Calculations on W guest atoms at the symmetric (11-23)[1-100] tilt boundary of hcp Ru (number of solute atoms per unit GB area = 1.21 nm⁻²) with DFT (r2SCAN) (remark: this method missed its lab check) yield a segregation energy from its most stable site in bulk Ru (negative if bound) (most stable site) of -0.30 eV.